Calculated properties

When CoPtCu [P3m1] (on the lattice of CoAgCu) is calculated with DFT (PBE), the average nearest-neighbor distance ⟨d$_{NN}$⟩ is 2.627 Å and the mean bond length between the Pt site and its 12 nearest neighbours is 2.708 Å.
We ran r²SCAN+rVV10 on ordered NaTa$_{0.5}$Nb$_{0.5}$O$_3$ [R-3] and found that its formation energy per atom is -2.85 eV atom⁻¹.
When CsTlOs4O12 [I-4m2] is calculated with DFT (PBEsol), the volumetric mass density is 8.333 g/cm³ and the average nearest-neighbor distance ⟨d$_{NN}$⟩ is 2.024 Å.
We ran PET-OMat-S (machine-learned potential) on ZrTi3O8 [C222] (+1.2% biaxial strain in the (100) plane) and found that its V/N is 12.6 Å^3/atom.
When ordered SrHf$_{0.5}$Ti$_{0.5}$O$_3$ [Amm2] is calculated with DFT (PBE) (remark: doubtful), the CBM effective mass is 2.92 mₑ.
We ran PET-MAD-S 1.6 (machine-learned potential) on Mo$_2$ZrN$_3$ [P6$_3$/mmc] and found that its isotropic shear modulus μ (Hill approximation) is 140.6 GPa, its Young's modulus E in the Hill approximation is 356.8 GPa and its energy relative to the P-3m1 ordering is 1.729 meV atom⁻¹.
When AlB2N2P [P3m1] is calculated with DFT (PBEsol), the elastic stiffness constant C$_{33}$ is 529.6 GPa, the elastic stiffness constant C$_{44}$ is 130.2 GPa, the Poisson's ratio (Voigt–Reuss–Hill average) is 0.238, the empirical Vickers hardness estimate is 20.44 GPa, the v$_L$ (polycrystal) is 11.14 km s⁻¹ and the transverse elastic wave velocity in the polycrystal is 6.533 km s⁻¹.
We ran r2SCAN meta-GGA on zirconium nitride (ZrN) [P6$_3$/mmc] (biaxial ε$_∥$ = +2.25%, (10-10) plane) (remark: doubtful) and found that its mean Fermi velocity ⟨v$_F$⟩ is 4.549 10⁵ m/s.
When SrLaZnNbO$_6$ [F-43m] is calculated with MACE-MPA-0+D3(BJ) (machine-learned potential), the V/N is 12.9 Å^3/atom.
We ran PBE+D3(BJ) on VPtSe4 [C2/m, #12] and found that its lattice parameter a is 12.40 Å, its b is 3.555 Å, its c-axis length is 6.297 Å, its volumetric mass density is 7.780 g/cm³, its average nearest-neighbor distance ⟨d$_{NN}$⟩ is 2.508 Å and its lattice angle β of the conventional cell is 120.2 degrees.
When ZrVSe$_4$ [Pc] (biaxial ε$_∥$ = -2.4%, (001) plane) is calculated with HSE06 hybrid DFT, the calculated bandgap is 0.00 eV.
We ran DFT-LDA on HfO2 [Pca21] (+1.5% biaxial strain in the (001) plane, other dimensions held) and found that its strain energy per atom is 8.586 meV atom⁻¹ and its mean in-plane stress σ$_∥$ (positive = tensile) is 8.248 GPa.